## stannite Cu2CdSiTe4, under biaxial strain of +0.5% in the (001) plane
B3LYP+SOC results
wavenumber of the lowest-lying optical phonon at the Brillouin zone centre (negative if imaginary): 48.13 1/cm

## Ba3MoO6 in C2/m, +1.5% biaxial strain in the (001) plane, other dimensions held
GGA-PBEsol results
wavenumber of the lowest-lying optical phonon at the Brillouin zone centre (negative if imaginary): 47.98 1/cm
mean electronic dielectric constant ε_∞: 4.892
n_avg (long-wavelength limit, mean over directions): 2.212

## ordered Hf0.2Zr0.8S2 in C2/m
r²SCAN+rVV10 results
wavenumber of the lowest-lying optical phonon at the Brillouin zone centre (negative if imaginary): 51.08 1/cm

## TiNbCu3Al3 in P4mm
GGA-PBEsol results
wavenumber of the lowest-lying optical phonon at the Brillouin zone centre (negative if imaginary): 111.0 1/cm
e-ph resistivity at 300 K (I ∥ ab): 53.40 micro-ohm cm
phonon contribution to the c-axis resistivity at 300 K: 74.04 micro-ohm cm
λ: 0.591
electron mean free path at 300 K: 2.842 nm